Calculated properties

When RhPd3 [Pm-3m, no. 221] is calculated with revPBE (remark: doubtful: it includes the strain energy of another functional's geometry), the mixing enthalpy (reference states: Pd and Rh, both in space group Fm-3m) is 77.53 meV atom⁻¹.